First-principles data

Crystal & Symmetry & System & Functional & Remark & Calculated E_gap [eV] \\
\hline
(110)-oriented Ti2WAl surface & #123 & 4.6 Å film & r²SCAN+rVV10 & - & 0.00 \\
(11-20)-oriented La2NiTiO6 surface & #148 & 5.6 Å film & HISS & not the ground state & 4.79 \\
(0001)-oriented In2Te surface & #164 & 11.0 Å film & DFT-HSE06 & - & 0.00 \\
cobalt(III) selenide & #167 & - & DFT-PBEsol & - & 0.00 \\
(010)-oriented Rb2AgCl7 surface & #12 & 10.3 Å film & DFT-HSE06 & - & 1.67 \\
BaYAuTe3 & Cmcm & - & DFT-PBEsol & - & 0.45 \\
Ta6Nb & - & (100) film, about 10 Å thick ({210} on the underlying cubic axes) & DFT-HSE06 & - & 0.00 \\
(100)-oriented TiTa surface & #129 & 8.2 Å film & r²SCAN+SOC & - & 0.00 \\
(001)-oriented Sc2ZrN3 surface & #71 & 9.5 Å film & HSE12s & - & 0.00 \\
Ta2AlO6 & #136 & - & HSE03 & - & 0.00 \\
Y2Nb2C3 & #12 & - & DFT-r2SCAN & - & 0.00 \\
SnGe2SiS8 & #81 & - & PBEsol+D3(BJ) & - & 2.32 \\